HSE06 on r²SCAN geometries predicts that an O atom (bonded to 1 In, 1 Ga and 1 Zn; to 2 In, 1 Ga and 1 Zn without the defect; 2.78 Å from the defect) at an O vacancy holding one H (charge -1; as H on metal; the missing O was bonded to 2 In and 1 Ga; nearest metals Ga at 1.7 Å, In at 1.9 Å, Ga at 3.3 Å, Zn at 3.6 Å and In at 3.7 Å) in amorphous InGaZnO4 of low density (4.75 g/cm³) (remark: such values missed their lab check; a learned potential made the glass; it may ionize in a larger cell; metals trap two of the electrons, and in HSE06 such forms are almost never as stable as charge +1) has a quadrupole coupling C_Q of ¹⁷O of 4.58 MHz.